First-principles data

1. Zr6CoBi2 [P-62m]: DFT (r2SCAN) volume per atom 22.1 Å3/atom
2. Zn24Hg7MgS32 [Cm, no. 8]: r2SCANh volume per atom 20.9 Å3/atom
3. HfZnN2 [P3m1, no. 156]: DFT (r2SCAN) volume per atom 12.1 Å3/atom
4. Sb10Se3 [R-3m, no. 166]: HSE06+D3 volume per atom 27.4 Å3/atom
5. Ni27MgSi26 [Pm-3m, no. 221]: DFT (r2SCAN) volume per atom 11.0 Å3/atom
6. GaSr3Ge3 [C2/m, no. 12]: r2SCAN+rVV10 volume per atom 26.4 Å3/atom
7. ZrIn7Cu16O32 [C2, no. 5]: r2SCAN+U volume per atom 10.3 Å3/atom
8. ZnCa2As2 [Ibam, no. 72]: DFT (r2SCAN) volume per atom 23.6 Å3/atom